rev-vdW-DF2//r2SCAN+rVV10 run on bare Cu(111) surface, bis(hexafluoroacetylacetonato)copper adsorbed on a full inhibitor layer of aniline (bound by aniline → C6H6N* + ½ H2; 5.4 per nm²), less one molecule per cell,, 1.48 nm² cell (remark: not checked against measurements; crowded by its periodic images) finished: molecular adsorption energy (negative if bound) = -0.94 eV
optB88-vdW//r2SCAN+rVV10 run on amorphous MoO3 with 4.1 OH per nm² (a model of molybdenum's native oxide), carrying the product of O-H* + Ru(EtCp)2 → O-Ru(EtCp)* + EtCpH, H2 adsorbed, 1.46 nm² cell (remark: not checked against measurements; one patch of a glass that a learned potential made; the reference surface relaxed to a lower form) finished: molecular adsorption energy (negative if bound) = -0.14 eV
r2SCAN+rVV10 run on NH2/H-terminated Si(100)-(2×1) (one of each per dimer, all NH2 on the same side of the dimer row), MoOCl4 adsorbed, 1.18 nm² cell (remark: not checked against measurements; an electron probably moves on adsorption) finished: molecular adsorption energy (negative if bound) = -1.51 eV
RPBE//r2SCAN+rVV10 run on bare Ru(10-10), tetrakis(dimethylamido)hafnium adsorbed, 0.92 nm² cell (remark: not checked against measurements; crowded by its periodic images; its electronic state is in doubt; r2SCAN+rVV10's magnetism here may be an artefact) finished: molecular adsorption energy (negative if bound) = -0.67 eV
rev-vdW-DF2//r2SCAN+rVV10 run on bare (100) face of TiN, bis(acetylacetonato)dicarbonylruthenium adsorbed on a full inhibitor layer of butanethiol (bound by BuSH → C4H9S* + ½ H2; 5.6 per nm²), less one molecule per cell,, 1.78 nm² cell (remark: not checked against measurements; its electronic state is in doubt; the reference layer relaxed to a lower form) finished: molecular adsorption energy (negative if bound) = -0.49 eV
ωB97M-V//r2SCAN+rVV10 run on amorphous SiO2 with 4.1 OH per nm², (cyclopentadienyl)tris(dimethylamido)zirconium adsorbed on a full inhibitor layer of (dimethylamino)trimethylsilane (bound by SiMe3(NMe2) + H* → SiC3H9* + C2H7N; 2.8 per nm²), less one molecule per cell,, 1.45 nm² cell (remark: not checked against measurements; one patch of a glass that a learned potential made; the slab has a lower form) finished: molecular adsorption energy (negative if bound) = -0.83 eV
r2SCAN+rVV10 run on 0.50 ML O/Mo(110) in the (2×1) phase (3-fold hollow sites), MoCl5 adsorbed on a full inhibitor layer of (dimethylamino)trimethylsilane (bound by SiMe3(NMe2) → SiC3H9* + C2H6N*; 1.1 per nm²), 1.82 nm² cell (remark: not checked against measurements) finished: molecular adsorption energy (negative if bound) = -3.04 eV
rev-vdW-DF2//r2SCAN+rVV10 run on OH-covered m-HfO2(-111) (terminal hydroxyls: 2.3 nm⁻², bridging hydroxyls: 2.3 nm⁻²), RuO4 adsorbed, 1.31 nm² cell (remark: not checked against measurements) finished: molecular adsorption energy (negative if bound) = -1.07 eV
r2SCAN+rVV10 run on bare (100) face of TiC, tetrakis(ethylmethylamido)hafnium adsorbed, 1.21 nm² cell (remark: not checked against measurements; crowded by its periodic images) finished: molecular adsorption energy (negative if bound) = -2.44 eV
rev-vdW-DF2//r2SCAN+rVV10 run on Cu2O(100) with 5.6 bridging OH per nm² (a model of copper's native oxide), carrying the product of Mo(C6H6)2 → C12H11Mo* + H* (by C-H scission), H2 adsorbed, 1.43 nm² cell (remark: not checked against measurements; the precursor's own reaction is doubtful) finished: molecular adsorption energy (negative if bound) = -0.10 eV
r2SCAN+rVV10 run on amorphous Si3N4 film surface with NH2 and NH site densities of 4.3 and 4.3 nm⁻², respectively, tris(methylcyclopentadienyl)yttrium adsorbed, 1.16 nm² cell (remark: not checked against measurements; one patch of a glass that a learned potential made; the reference surface relaxed to a lower form; the slab has a lower form) finished: molecular adsorption energy (negative if bound) = -1.46 eV
optB88-vdW//r2SCAN+rVV10 run on (0001) surface of wurtzite CoO bearing 5.7 bridging OH groups per square nanometre, representing cobalt native oxide, tricarbonyl(trimethylenemethane)ruthenium adsorbed on a full inhibitor layer of butylphosphonic acid (bound by BuPO3H2 → PC4H10O3* + H*; 2.8 per nm²), less one molecule per cell,, 1.40 nm² cell (remark: not checked against measurements; this method nearly closes the oxide's gap) finished: molecular adsorption energy (negative if bound) = -1.20 eV
rev-vdW-DF2//r2SCAN+rVV10 run on 0.50 ML O/W(110) in the (2×1) phase (3-fold hollow sites), MoCl5 adsorbed on a full inhibitor layer of aniline (bound by aniline → C6H6N* + ½ H2; 3.5 per nm²), less one molecule per cell,, 1.70 nm² cell (remark: not checked against measurements) finished: molecular adsorption energy (negative if bound) = -1.92 eV
r2SCAN+rVV10 run on amorphous Ta2O5 surface with 4.7 OH per nm², after Mo(C6H6)2 adsorption via H transfer from O-H* to a C6H6 ligand, giving O-Mo(C6H6)(C6H6·H)*, H2 adsorbed, 1.27 nm² cell (remark: not checked against measurements; one patch of a glass that a learned potential made; the slab has a lower form) finished: molecular adsorption energy (negative if bound) = -0.07 eV
optB88-vdW//r2SCAN+rVV10 run on pristine W-terminated WC(0001) surface, MoO2Cl2 adsorbed on a full inhibitor layer of aniline (bound by aniline → C6H6N* + ½ H2; 3.4 per nm²), 0.88 nm² cell (remark: not checked against measurements; the layer has a lower form) finished: molecular adsorption energy (negative if bound) = -1.31 eV
RPBE//r2SCAN+rVV10 run on bare tetragonal W2N(001), of the β-Mo2N type, MoCl5 adsorbed, 1.46 nm² cell (remark: not checked against measurements; its electronic state is in doubt; the slab has a lower form) finished: molecular adsorption energy (negative if bound) = -5.16 eV
rev-vdW-DF2//r2SCAN+rVV10 run on a-InGaZnO4 with a surface OH coverage of 6.9 per nm², (cyclopentadienyl)tris(dimethylamido)hafnium adsorbed, 1.16 nm² cell (remark: not checked against measurements; one patch of a glass that a learned potential made; the slab has a lower form) finished: molecular adsorption energy (negative if bound) = -2.13 eV
optB88-vdW//r2SCAN+rVV10 run on bare C54-TiSi2(001), bis(ethylbenzene)molybdenum adsorbed, 1.57 nm² cell (remark: not checked against measurements; a structure isn't fully relaxed; the adsorbed molecule has a nearly broken bond; the slab has a lower form) finished: molecular adsorption energy (negative if bound) = -2.68 eV
rev-vdW-DF2//r2SCAN+rVV10 run on amorphous TiO2 (4.1 OH/nm²) after the reaction Mo(C6H6)2 → Mo(C6H6)* + C6H6, H2 adsorbed, 1.46 nm² cell (remark: not checked against measurements; one patch of a glass that a learned potential made; the precursor's own reaction is doubtful) finished: molecular adsorption energy (negative if bound) = -0.61 eV
optB88-vdW//r2SCAN+rVV10 run on a-Al2O3 with a surface OH coverage of 7.2 per nm², bis(acetylacetonato)dioxomolybdenum adsorbed, 2.22 nm² cell (remark: not checked against measurements; includes a surface proton's move; one patch of a glass that a learned potential made; the slab has a lower form) finished: molecular adsorption energy (negative if bound) = -2.26 eV
rev-vdW-DF2//r2SCAN+rVV10 run on bare Co(0001), H2 adsorbed on a full inhibitor layer of ethanol (bound by EtOH → C2H5O* + ½ H2; 5.4 per nm²), 1.47 nm² cell (remark: r2SCAN+rVV10 missed its lab check on layers' densities and losses; a bond of the adsorbed molecule is much longer than in the gas) finished: molecular adsorption energy (negative if bound) = 0.01 eV
HSE06-D3(BJ)//r2SCAN+rVV10 run on native oxide of tungsten, modeled as amorphous WO3 with 4.1 OH per nm², MoCl5 adsorbed on a full inhibitor layer of 3-hexyne (bound by hexyne + H* → C6H11*; 2.7 per nm²), 1.46 nm² cell (remark: not checked against measurements; one patch of a glass that a learned potential made) finished: molecular adsorption energy (negative if bound) = -0.86 eV